DFT results

According to HSE06 hybrid DFT, a cobalt atom occupying a gallium lattice site in gallium nitride GaN (charge 0, spin 2, about Cs symmetry, nucleus: Ga with 4 N at 1.94 to 1.95 Å, 3.18 Å from the atom with the most spin, mean of 2 alike, the higher in isotropic coupling's size of 2 such) (remark: the isotropic part lacks core polarization) has a smallest-magnitude principal value of the ⁶⁹Ga hyperfine tensor of 4.18 MHz, an intermediate-magnitude principal value of the ⁶⁹Ga hyperfine tensor of 5.17 MHz and a largest-magnitude principal value of the ⁶⁹Ga hyperfine tensor of 8.75 MHz.